Simulation summary

O6 Ra2 Sn1 Zr1 [Fm3̄m, #225], Rb-for-Ra substitution, 1 of 8 replaced | TASK | max. atomic spin moment m_s: 0.044 μ_B
Be2 Hf1 [P6/mmm, #191], Ti-for-Hf substitution, 1 of 12 replaced | r²SCAN+SOC | average DOS within approximately ±0.4 eV of the Fermi level: 0.522 states/eV per atom